Calculated properties

Compound  Space group  Functional  Bulk modulus [GPa]  measured
Cs₂Te₂S  P2₁  r²SCAN+rVV10  15  -
Sc₅N₄H  I4/m  r2SCAN meta-GGA  171  -
Ba₂Pr₃As₄Br  R3̄m  r²SCAN+rVV10  52  -
Ca₂Ge₃O₈  R3̄m  r2SCAN meta-GGA  149  -
CaSnN₂  R3̄m  r²SCAN+rVV10  162  -
Ag₃CuO₄  C2/c  r²SCAN+U  93  -
Sc₃Ni₂AuSiSb₂  P3m1  r2SCAN meta-GGA  112  -
ZnGaAsS  Pmm2  r2SCAN meta-GGA  71  -
PaCuGe  P6₃/mmc  r2SCAN meta-GGA  135  -
Ca₂InN  Cmcm  DFT (PBEsol)  48  -
KMgHF₂  P2/m  r²SCAN+rVV10  62  -
Cu₂O  P6₄22  r2SCAN meta-GGA  106  Cu2O (Pn-3m): bulk modulus = 105 GPa